{"compound": "H2(ads) on β-Si3N4(0001), surface termination 6.0 OH/nm² + 6.0 NH/nm²", "system": "molecular adsorption, coverage 0.67 nm⁻²", "method": "HSE06-D3//r2SCAN+rVV10", "remark": "not checked against measurements; the surface is metastable, as it has a lower form", "E_slab+ads − E_slab − E_ads,free [eV]": -0.09}
{"compound": "CH3I adsorbed on Si-terminated hexagonal MoSi2(10-11)", "method": "r2SCAN+rVV10//rev-vdW-DF2", "remark": "the same calculation in rev-vdW-DF2 missed its lab check", "chemisorption or physisorption energy (negative if bound) [eV]": -0.52, "formation energy w.r.t. CH4(g) + HI(g) + H2(g) [eV]": 0.21}
{"compound": "atomic Cl adsorbed on Si0.5Ge0.5(100)-(2×1), with one Cl on each dimer atom", "system": "adsorbate loading of 0.82 per nm²", "method": "HSE06-D3//r2SCAN+rVV10", "remark": "not checked against measurements; distant slab atoms move, so it may depend on the cell's size; one random arrangement of the alloy; a bond of the surface opens", "E_slab+ads − E_slab − E_ads,free [eV]": -1.87, "adsorption energy with respect to 1/2 Cl2(g) [eV]": -0.56}
{"compound": "pyridine adsorbed on fluorinated bixbyite In2O3(111), with 3.4 bridging F per nm²", "system": "molecular adsorption, coverage 0.56 nm⁻²", "method": "RPBE-D3//r2SCAN+rVV10", "remark": "not checked against measurements", "E_slab+ads − E_slab − E_ads,free [eV]": -1.17}
{"compound": "CH3F on Al-terminated Al3Ti(110)", "method": "r2SCAN+rVV10//rev-vdW-DF2", "remark": "the same calculation in rev-vdW-DF2 missed its lab check", "chemisorption or physisorption energy (negative if bound) [eV]": -0.28, "formation energy w.r.t. CH4(g) + HF(g) + H2(g) [eV]": 0.92}
{"compound": "CH3 on mono-H-terminated Si(100)-(2×1), both dimer atoms carrying one H each", "system": "molecular adsorption, coverage 0.85 nm⁻²", "method": "r2SCAN+rVV10", "remark": "not checked against measurements; at best metastable, as a reacted form is lower in r2SCAN+rVV10; a bond of the surface opens", "E_slab+ads − E_slab − E_ads,free [eV]": -1.03}
{"compound": "CO2 on Mo(110) with one threefold-hollow O per two surface Mo atoms in a (2×1) arrangement", "system": "molecular adsorption, coverage 0.89 nm⁻²", "method": "rev-vdW-DF2", "remark": "not checked against measurements", "E_slab+ads − E_slab − E_ads,free [eV]": -0.37}
{"compound": "Mo(NMe2)4 adsorbed on hydroxylated monoclinic HfO2(-111), with 2.3 terminal OH and 2.3 bridging OH per nm²", "system": "molecular adsorption, coverage 0.76 nm⁻²", "method": "rev-vdW-DF2//r2SCAN+rVV10", "remark": "not checked against measurements; its spin isn't that in which it was relaxed; not fully relaxed", "E_slab+ads − E_slab − E_ads,free [eV]": -1.14}
{"compound": "CpH adsorbed on Si-terminated NbSi2(10-12)", "method": "r2SCAN+rVV10//rev-vdW-DF2", "remark": "the same calculation in rev-vdW-DF2 missed its lab check", "chemisorption or physisorption energy (negative if bound) [eV]": -1.61, "E_form using CH4 gas and H2 gas as references [eV]": 5.16}
{"compound": "CO adsorbed on Ir(111)", "method": "rev-vdW-DF2", "remark": "this method missed its lab check", "chemisorption or physisorption energy (negative if bound) [eV]": -2.18, "formation energy w.r.t. CH4(g) + H2O(g) + H2(g) [eV]": 0.57}
{"compound": "SiMe3(NHSiMe3) adsorbed on a free monolayer of h-BN", "system": "molecular adsorption, coverage 0.74 nm⁻²", "method": "ωB97M-V//r2SCAN+rVV10", "remark": "not checked against measurements", "E_slab+ads − E_slab − E_ads,free [eV]": -0.60}
{"compound": "CF4 precursor or reactant on an unpassivated α-Al2O3(0001) surface", "system": "molecular adsorption, coverage 0.73 nm⁻²", "method": "rev-vdW-DF2//r2SCAN+rVV10", "remark": "not checked against measurements", "E_slab+ads − E_slab − E_ads,free [eV]": -0.31}
{"compound": "SiO on Si/Ru(0001) at an Si precoverage of 15.7 atoms/nm²", "system": "simulation cell of 1.02 nm² in the surface plane", "method": "RPBE//rev-vdW-DF2", "remark": "the same calculation in rev-vdW-DF2 missed its lab check on clean surfaces; the layer is metastable", "chemisorption or physisorption energy (negative if bound) [eV]": -2.05, "change in adsorption energy relative to the clean surface (positive = weaker binding) [eV]": 0.09}
{"compound": "SiMe3(NMe2) adsorbed on a free sheet of graphene", "system": "molecular adsorption, coverage 0.77 nm⁻²", "method": "rev-vdW-DF2//r2SCAN+rVV10", "remark": "not checked against measurements", "E_slab+ads − E_slab − E_ads,free [eV]": -0.51}
{"compound": "SiMe3(OMe) adsorbed on α-cristobalite SiO2(101) with 4.9 single silanols per nm²", "system": "molecular adsorption, coverage 0.61 nm⁻²", "method": "rev-vdW-DF2//r2SCAN+rVV10", "remark": "the same calculation in r2SCAN+rVV10 missed its lab check", "E_slab+ads − E_slab − E_ads,free [eV]": -0.79}
{"compound": "NH2 adsorbed on a free monolayer of WSe2", "system": "coverage 0.66 per nm², intact", "method": "r2SCAN+rVV10", "remark": "not checked against measurements", "E_slab+ads − E_slab − E_ads,free [eV]": -0.20}
{"compound": "acetylacetone (enol) adsorbed on TiN(111), with a full layer of NH in the places of the next N", "system": "molecular adsorption, coverage 1.08 nm⁻²", "method": "rev-vdW-DF2", "remark": "not checked against measurements; an idealized termination", "E_slab+ads − E_slab − E_ads,free [eV]": -0.53}
{"compound": "WO2Cl2 adsorbate on the clean (111) surface of copper", "system": "molecular adsorption, coverage 1.14 nm⁻²", "method": "rev-vdW-DF2", "remark": "the same calculation in r2SCAN+rVV10 missed its lab check; at best metastable, as a reacted form is lower in r2SCAN+rVV10", "E_slab+ads − E_slab − E_ads,free [eV]": -0.52}
{"compound": "SiCl4 adsorbed on θ-TaN(0001), with a full layer of NH in the places of the next N", "system": "coverage 1.12 per nm², intact", "method": "RPA@PBEsol//r2SCAN+rVV10", "remark": "not checked against measurements; an idealized termination", "E_slab+ads − E_slab − E_ads,free [eV]": -0.33}
{"compound": "Co(CO)4(ads) on CoAl(110) with Al/Co termination", "method": "RPBE//rev-vdW-DF2", "remark": "the same calculation in rev-vdW-DF2 missed its lab check; some starts fell apart, so it may be short-lived", "chemisorption or physisorption energy (negative if bound) [eV]": -2.41, "E_f (vs. Co(s), CH4(g), H2O(g), H2(g)) [eV]": 6.27}
{"compound": "RuO4 adsorbed on bare InP(110)", "system": "coverage 0.68 per nm², intact", "method": "rev-vdW-DF2//r2SCAN+rVV10", "remark": "the same calculation in r2SCAN+rVV10 missed its lab check; partly dissociated, with a bond stretched by over 18%; at best metastable, as a reacted form is lower in r2SCAN+rVV10", "E_slab+ads − E_slab − E_ads,free [eV]": -2.21}
{"compound": "HBr adsorbed on Si-terminated Mo5Si3(110)", "method": "optB88-vdW//rev-vdW-DF2", "remark": "the same calculation in rev-vdW-DF2 missed its lab check", "chemisorption or physisorption energy (negative if bound) [eV]": -0.34}
{"compound": "H2S adsorbed on GaN(10-10), with one NH2 on each top Ga and one H on each top N", "system": "coverage 1.01 per nm², intact", "method": "HSE06-D3//r2SCAN+rVV10", "remark": "not checked against measurements", "E_slab+ads − E_slab − E_ads,free [eV]": -0.45}
{"compound": "ClF3 adsorbed on 4H-SiC(0001) with monolayer OH termination of the top Si atoms", "system": "molecular adsorption, coverage 1.02 nm⁻²", "method": "rev-vdW-DF2//r2SCAN+rVV10", "remark": "not checked against measurements; an idealized termination", "E_slab+ads − E_slab − E_ads,free [eV]": -0.48}
{"compound": "ZrCp(NMe2)3 adsorbed on fluorinated wurtzite ZnO(10-10), with 11.9 F per nm²", "system": "molecular adsorption, coverage 0.50 nm⁻²", "method": "HSE06-D3//r2SCAN+rVV10", "remark": "not checked against measurements; the surface is metastable, as it has a lower form; a bond of the surface opens", "E_slab+ads − E_slab − E_ads,free [eV]": -2.51}
{"compound": "H2S adsorbed on bare Cu2O(111)", "system": "coverage 0.81 per nm², intact", "method": "r2SCAN+rVV10", "remark": "not checked against measurements; distant slab atoms move, so it may depend on the cell's size; the surface is metastable, as it has a lower form", "E_slab+ads − E_slab − E_ads,free [eV]": -1.27}
{"compound": "atomic F adsorbed on hydroxylated anatase TiO2(001), with 4.7 terminal OH per nm²", "system": "adsorbate loading of 0.78 per nm²", "method": "r2SCAN+rVV10", "remark": "not checked against measurements; the real surface's reconstruction is left out", "E_slab+ads − E_slab − E_ads,free [eV]": -2.03, "adsorption energy with respect to 1/2 F2(g) [eV]": -1.17}
{"compound": "MgCp2 adsorbed on bare monoclinic ZrO2(-111)", "system": "molecular adsorption, coverage 0.75 nm⁻²", "method": "ωB97M-V//r2SCAN+rVV10", "remark": "not checked against measurements; partly dissociated, with a bond stretched by over 18%", "E_slab+ads − E_slab − E_ads,free [eV]": -2.19}